Computed values

FeNi15Sb4 (P4/mmm) was studied in DFT-r2SCAN, where its Fe-projected spin moment magnitude from a calculation with spin-orbit coupling equals 3.24 μ_B and its total spin moment M_spin with spin–orbit coupling (SOC) equals 6.10 μB per formula unit.
Tl8NpSe6 (R-3) was studied in r2SCAN+rVV10, where its Np-projected spin moment magnitude from a calculation with spin-orbit coupling equals 2.94 μ_B.
Within DFT-r2SCAN, Gd3OsO7 (Amm2) is found to have a Gd-projected spin moment magnitude from a calculation with spin-orbit coupling of 6.82 μ_B, an Os-projected spin moment magnitude from a calculation with spin-orbit coupling of 1.25 μ_B and a total spin moment M_spin with spin–orbit coupling (SOC) of 6.97 μB per formula unit.
Li4MnNbW2O12 (P1) was studied in r2SCAN+U, where its Mn-projected spin moment magnitude from a calculation with spin-orbit coupling equals 3.33 μ_B.
Within r2SCAN+U, Na5PuO5 (C2/m) is found to have a Pu-projected spin moment magnitude from a calculation with spin-orbit coupling of 2.59 μ_B.
Tl2AgMoCl6 (R-3m) was studied in r2SCAN+U+rVV10, where its Mo-projected spin moment magnitude from a calculation with spin-orbit coupling equals 2.13 μ_B.
Within DFT-r2SCAN, SrCuTeO6 (P312) is found to have a Cu-projected spin moment magnitude from a calculation with spin-orbit coupling of 0.46 μ_B.
Within DFT-r2SCAN, EuNiIO6 (P312) is found to have a Eu-projected spin moment magnitude from a calculation with spin-orbit coupling of 6.09 μ_B, a Ni-projected spin moment magnitude from a calculation with spin-orbit coupling of 1.51 μ_B and a total spin moment M_spin with spin–orbit coupling (SOC) of 7.97 μB per formula unit.
U2Co3Al9 (Cmcm) was studied in DFT-r2SCAN, where its U-projected spin moment magnitude from a calculation with spin-orbit coupling equals 1.98 μ_B.
Within DFT-r2SCAN, Tl3PbCu2F9 (C2/m) is found to have a Cu-projected spin moment magnitude from a calculation with spin-orbit coupling of 0.73 μ_B.
Within DFT-r2SCAN, Ti2FeIr2CuAl2 (P-4m2) is found to have a Fe-projected spin moment magnitude from a calculation with spin-orbit coupling of 1.77 μ_B.
PbRu2O6 (P-31m) was studied in DFT-r2SCAN, where its Ru-projected spin moment magnitude from a calculation with spin-orbit coupling equals 1.33 μ_B.
Ti2NiIr2AuAl2 (P-4m2) was studied in DFT-r2SCAN, where its Ni-projected spin moment magnitude from a calculation with spin-orbit coupling equals 0.57 μ_B and its total spin moment M_spin with spin–orbit coupling (SOC) equals 1.00 μB per formula unit.
Cs3UBr6 (P2_1/c) was studied in r2SCAN+U, where its U-projected spin moment magnitude from a calculation with spin-orbit coupling equals 2.68 μ_B and its total spin moment M_spin with spin–orbit coupling (SOC) equals 2.90 μB per formula unit.
Fe2CoRuSb8 (P2/m) was studied in DFT-r2SCAN, where its Fe-projected spin moment magnitude from a calculation with spin-orbit coupling equals 1.39 μ_B, its Co-projected spin moment magnitude from a calculation with spin-orbit coupling equals 0.76 μ_B and its total spin moment M_spin with spin–orbit coupling (SOC) equals 0.52 μB per formula unit.
Within r2SCAN+U, TlNpPuO6 (C2/m) is found to have a Np-projected spin moment magnitude from a calculation with spin-orbit coupling of 0.90 μ_B, a Pu-projected spin moment magnitude from a calculation with spin-orbit coupling of 2.52 μ_B and a total spin moment M_spin with spin–orbit coupling (SOC) of 2.85 μB per formula unit.